DFT results

formula, symmetry, case, theory, remark, relative energy E_rel (ferromagnetic start = 0) [meV per Ni atom]
Cu2NiO2, "C2/c, no. 15", 90° spin spiral, HSE, "doubtful: the k-mesh, or the interpolation on it, may be too coarse", 7.220